formula, space group, functional, states at the Fermi level [per eV per atom]
Hf5Co6Zn, Immm, DFT (r2SCAN), 0.32
LaSe2S, Cmcm, r2SCAN+rVV10, 0.17
HfCoZn11, C2/m, DFT (r2SCAN), 0.33
Ni2CuAl, I4/mmm, DFT (r2SCAN), 0.29